Calculated properties

With RPBE//r2SCAN+rVV10, we obtain for the etch step *ZnF + HF(g) → *ZnF-F + H (on 1 O) (HF splitting its H-F bond; once the site has reacted with 1 HF) on adsorbate-free amorphous InGaZnO4 (at a site with one Zn that starts bonded to F at 1.96, O at 1.96, O at 1.98 and O at 2.04 Å, 1.16 nm² cell) (remark: not checked against measurements; an adsorbed atom ends beneath the surface; one patch of a glass that a learned potential made; other bonds change too; the reference surface relaxed to a lower form) an energy of the same dissociation (from the separated reactants to its lowest product found, which may be bonded otherwise than in the equation) of -0.85 eV.